Computed values

1. La3CuO6, (110) film, about 10 Å thick (on the ordered crystal's own axes): WC valence band maximum below the vacuum level 5.18 eV
2. ordered InTe$_{0.125}$S$_{0.25}$Se$_{0.625}$, neutral point defect Se$_\text{S}$ (site 2 of 2) in a sheet, calculated in a cell of 32 atoms: HSE (remark: doubtful) valence band maximum below the vacuum level 6.32 eV